DFT results

We ran B3LYP-D4/C-PCM with no outer waters on the aqueous [Fe(C2H7NO)(OH)(H2O)2]⁺ ion (distorted trigonal bipyramidal, quintet, ligand bound by 1 alcohol OH and 1 amine N, protonated at coordinated alcohol O; ligand, in any protonation state: ethanolamine) and found that its distance from the Fe center to the coordinated amine nitrogen is 2.153 angstrom, its bond length from Fe to the ligand's alcohol OH is 2.254 angstrom, its length of the Fe–O(H) bond is 1.909 angstrom, its distance from Fe to the nearest coordinated water oxygen is 2.125 angstrom and its greatest iron–oxygen bond length to an aqua ligand is 2.205 angstrom.